Calculated properties

With DFT-r2SCAN, we obtain for the Σ5 (310)[001] symmetric tilt GB in CsCl-type NiAl with Mo on Ni sites (1.29 solute atoms per nm²) (remark: not checked against measurements) a segregation energy relative to the equivalent site in bulk NiAl (negative if bound), most stable site of -1.14 eV.